cesium tin(IV) iodide (Cs₂SnI₆) (space group Fm-3m) / rev-vdW-DF2 / enthalpy of formation: -0.94 eV atom⁻¹
ScAg₂ (space group I4/mmm) / LAK / enthalpy of formation: -0.13 eV atom⁻¹